Calculated properties

compound	space group	functional	result
intermetallic Mg4CuZn2	R-3m	r2SCAN	states at the Fermi level per eV per atom of its element (Cu 3d) 0.069; states at the Fermi level per eV per atom of its element (Zn 3d) 0.003
rubidium potassium titanium chloride (Rb2KTiCl6)	Immm	r2SCAN+U+rVV10	mean electron mass 4.30 electron masses